Computed values

When AsCl3 (R-3) is calculated with HSE06+D3, the lowest q = 0 optical phonon frequency ν_opt (minus sign if imaginary) is 29.26 cm-1. When BaZrIrAl (F-43m, cubic) is calculated with DFT-PBEsol, the lowest q = 0 optical phonon frequency ν_opt (minus sign if imaginary) is 97.63 cm-1. When Rh2NiSe6 (C2/m, monoclinic) is calculated with PET-OMat-S (machine-learned potential), the lowest q = 0 optical phonon frequency ν_opt (minus sign if imaginary) is 68.28 cm-1. We ran PET-MAD-S 1.6 (machine-learned potential) on Rb3RhH6 (Fm-3m) and found that its lowest q = 0 optical phonon frequency ν_opt (minus sign if imaginary) is 87.32 cm-1.